Computed values

compound; space group; case; theory; result
disilicon carbide(110) surface; #141; d_slab = 6.9 Å; r2SCAN; "mean distance to the nearest neighbour 1.839 Å; distance between the film's outermost nuclei 5.391 Å; shortest distance between two atoms 1.722 Å"
NiSb2O6; P42/mnm; (100) surface, 9.3 Å film; HSE06; "mean distance to the nearest neighbour 1.952 Å; distance between the film's outermost nuclei 9.141 Å; shortest distance between two atoms 1.858 Å"
barium strontium aluminum arsenide Ba2SrAl2As4; #12; (010) surface plane, d_slab = 8.3 Å; HSE06; "mean distance to the nearest neighbour 2.640 Å; distance between the film's outermost nuclei 6.682 Å; shortest distance between two atoms 2.276 Å"
BaScCuTe3; P21/m; (010) surface, 8.5 Å film; HSE06; "mean distance to the nearest neighbour 2.781 Å; distance between the film's outermost nuclei 7.321 Å; shortest distance between two atoms 2.551 Å"
cadmium mercury zinc sulfide CdHg4ZnS6; #8; (010) surface plane, d_slab = 12.2 Å; HSE06; "mean distance to the nearest neighbour 2.441 Å; distance between the film's outermost nuclei 10.75 Å; shortest distance between two atoms 2.328 Å"
intermetallic Sc3Ru2Co(110) surface; #123; d_slab = 8.9 Å; r2SCAN; "mean distance to the nearest neighbour 2.651 Å; distance between the film's outermost nuclei 6.669 Å; shortest distance between two atoms 2.549 Å"
sodium bismuthide(10-10) surface; #165; d_slab = 13.5 Å; HSE06; "mean distance to the nearest neighbour 3.140 Å; distance between the film's outermost nuclei 11.11 Å; shortest distance between two atoms 3.017 Å"
tungsten arsenide WAs; #109; (110) surface plane, d_slab = 5.9 Å; r2SCAN; "mean distance to the nearest neighbour 2.521 Å; distance between the film's outermost nuclei 4.901 Å; shortest distance between two atoms 2.442 Å"
intermetallic Pt2NiAgAl6(11-20) surface; #156; d_slab = 8.4 Å; r2SCAN; "mean distance to the nearest neighbour 2.476 Å; distance between the film's outermost nuclei 6.514 Å; shortest distance between two atoms 2.324 Å"
Ir5Rh; Amm2; (110) surface, 4.6 Å film; PBEsol; "mean distance to the nearest neighbour 2.536 Å; distance between the film's outermost nuclei 3.077 Å; shortest distance between two atoms 2.508 Å"
intermetallic Y8Al(101) surface; #139; d_slab = 8.7 Å; PBEsol; "mean distance to the nearest neighbour 3.183 Å; distance between the film's outermost nuclei 7.003 Å; shortest distance between two atoms 3.103 Å"
lapieite (NiCuSbS3); -; (001) surface plane, d_slab = 12.1 Å; HSE06; "mean distance to the nearest neighbour 2.275 Å; distance between the film's outermost nuclei 10.45 Å; shortest distance between two atoms 2.228 Å"
AuAg5; P4/mmm; (110) surface, 6.1 Å film; r2SCAN; "mean distance to the nearest neighbour 2.864 Å; distance between the film's outermost nuclei 4.091 Å; shortest distance between two atoms 2.846 Å"
Sr2Pt2Al3; C2/m; (100) surface, 9.7 Å film; r2SCAN; "mean distance to the nearest neighbour 2.658 Å; distance between the film's outermost nuclei 8.088 Å; shortest distance between two atoms 2.474 Å"
niobium telluride Nb2Te3; #12; (010) surface plane, d_slab = 3.6 Å; PBEsol; "mean distance to the nearest neighbour 2.661 Å; distance between the film's outermost nuclei 5.039 Å; shortest distance between two atoms 2.612 Å"
Pt3Cu2; R-3m; (10-11) surface, 9.4 Å film; r2SCAN; "mean distance to the nearest neighbour 2.560 Å; distance between the film's outermost nuclei 8.343 Å; shortest distance between two atoms 2.494 Å"
PtAg; Pmmn; (010) surface, 11.8 Å film; PBEsol; "mean distance to the nearest neighbour 2.734 Å; distance between the film's outermost nuclei 9.655 Å; shortest distance between two atoms 2.692 Å"
Bi3SbS2Te4; #6; 2D sheet, 1 ML; HSE06+D3; "mean distance to the nearest neighbour 2.880 Å; height between the outermost atoms 7.604 Å; lattice constant a 4.211 Å; lattice constant b 7.268 Å"
SnVS2Se2; #10; 2D sheet, 2-layer; rev-vdW-DF2; "mean distance to the nearest neighbour 2.458 Å; height between the outermost atoms 9.069 Å; mean spacing of the layers 5.806 Å"
intermetallic Mg3IrAu2(101) surface; #123; d_slab = 15.0 Å; r2SCAN; "mean distance to the nearest neighbour 2.713 Å; distance between the film's outermost nuclei 13.98 Å; shortest distance between two atoms 2.597 Å"
intermetallic Ca6PdBi2(10-10) surface; #189; d_slab = 14.5 Å; r2SCAN; "mean distance to the nearest neighbour 3.151 Å; distance between the film's outermost nuclei 12.80 Å; shortest distance between two atoms 3.007 Å"
intermetallic Ag4Zn3(100) surface; #139; d_slab = 4.6 Å; PBEsol; "mean distance to the nearest neighbour 2.641 Å; distance between the film's outermost nuclei 3.214 Å; shortest distance between two atoms 2.575 Å"
intermetallic Nb7Mo(100) surface; #139; d_slab = 11.5 Å; r2SCAN; "mean distance to the nearest neighbour 2.771 Å; distance between the film's outermost nuclei 9.183 Å; shortest distance between two atoms 2.707 Å"
intermetallic Fe5Rh(100) surface; #12; d_slab = 12.9 Å; r2SCAN; "mean distance to the nearest neighbour 2.478 Å; distance between the film's outermost nuclei 11.59 Å; shortest distance between two atoms 2.421 Å"